{"compound": "diamond cubic Si", "space_group": "Fd-3m", "system": "Mo in an interstitial position, total spin moment of 1 μB in the +1 charge state and 0 μB in the 0 charge state", "method": "DD-r2SCAN", "remark": "such values missed their lab check", "emission width at 0 K (electron capture at charge +1) [eV]": 0.11, "emission width at 0 K (hole capture at charge 0) [eV]": 0.11}